Computed values

r²SCAN predicts that AgAu7Ba2 (P-4m2) has a (ρλ)_max (worst transport axis) of 46.9 ×10⁻¹⁶ Ω m².
r²SCAN gives BCo2Nb (P2_1/c) a (ρλ)_max (worst transport axis) of 47.3 ×10⁻¹⁶ Ω m².
r²SCAN predicts that As2YbZn2 (P-3m1) has a (ρλ)_max (worst transport axis) of 284 ×10⁻¹⁶ Ω m².
r²SCAN predicts that BaCaN2Rh2 (P-4m2) has a (ρλ)_max (worst transport axis) of 88.7 ×10⁻¹⁶ Ω m².
r²SCAN predicts that In8Mg2Pt (P4/mmm) has a (ρλ)_max (worst transport axis) of 16.0 ×10⁻¹⁶ Ω m².
r²SCAN predicts that indium metal (In) (Cmce) has a (ρλ)_max (worst transport axis) of 62.5 ×10⁻¹⁶ Ω m².
r²SCAN gives Cu4HfSc2Si4 (Immm) a (ρλ)_max (worst transport axis) of 27.7 ×10⁻¹⁶ Ω m².
r²SCAN predicts that MgSc3Zn8 (P3m1) has a (ρλ)_max (worst transport axis) of 27.9 ×10⁻¹⁶ Ω m².
r²SCAN predicts that Ir2RuZr3 (Cmmm) has a (ρλ)_max (worst transport axis) of 15.0 ×10⁻¹⁶ Ω m².
r2SCAN+rVV10 predicts that Ag3PuCl8 (C2/m) has a (ρλ)_max (worst transport axis) of 213 ×10⁻¹⁶ Ω m² and a transport spin polarization of 100 %.
r²SCAN predicts that FeGe2Mg2 (C2/m) has a (ρλ)_max (worst transport axis) of 43.7 ×10⁻¹⁶ Ω m².
r²SCAN predicts that CrNi6Zn (P4/mmm) has a (ρλ)_max (worst transport axis) of 23.0 ×10⁻¹⁶ Ω m² and a transport spin polarization of 0.0 %.